Computed values

- cluster of 3 tantalum atoms on the molybdenum (110) surface with half a monolayer of oxygen ordered (2×1) in threefold hollow sites, putative ground state, reactive adsorption included: r2SCAN+rVV10 (remark: it reacts with the surface, and a lower structure may well be missing) d_min(Ta-Ta) in the cluster 3.02 Å, d_min to surface O 1.90 Å, sum of the Bader charges of the cluster atoms 4.48 e, μ_spin(cluster), Hirshfeld 0.0 Bohr magnetons, binding energy of the cluster to the surface, relative to the free cluster in the same frozen geometry (positive if bound) 21.00 eV
- Ta6 cluster on Rh(111), lowest-energy 2D structure, lying flat: DFT-PBEsol d_min(Ta-Ta) in the cluster 2.68 Å, d_min to surface Rh 2.35 Å, sum of the Bader charges of the cluster atoms 3.65 e, μ_spin(cluster), Hirshfeld 1.2 Bohr magnetons, binding energy of the cluster to the surface, relative to the free cluster in the same frozen geometry (positive if bound) 27.24 eV